First-principles data

SnHfSiO6 (space group P1); DFT-PBE; average electron effective mass 0.62 mₑ